Calculated properties

Compound & Case & Functional & Remark & E$_{TS}$ − E$_{IS}$, with the adsorbed reactant as initial state [eV] & E$_{TS}$ relative to the gas-phase reactant [eV] \\
\hline
*NH$_{3}$ → *NH$_{2}$ + *H over Mo(111) & - & rev-vdW-DF2 & this method missed its lab check & 0.80 & -0.29 \\
reaction Ru(PhEt)(chd)* → Ru(chd)* + PhEt* on Ru(0001) precovered with 7.5 NH per nm² & 1.59 nm² cell, PhEt: ethylbenzene, chd: 1,3-cyclohexadiene & rev-vdW-DF2 & this method missed its lab check on clean surfaces' barriers; DFT didn't follow the whole path & 1.51 & 0.53 \\